| Crystal | Symmetry | Functional | net spin moment [μB/atom] |
|---|---|---|---|
| Be2As2Te | P2221 | DFT (r2SCAN) | 0.0 |
| monoclinic Bi₂AgS₃Cl | P2₁/m, no. 11 | DFT (r2SCAN) | 0.0 |
| cubic HgPtK₂ | Fm-3m, no. 225 | DFT (LDA) | 0.0 |
| tetragonal Pd₇YAs₂ | I4/mmm, no. 139 | DFT (r2SCAN) | 0.0 |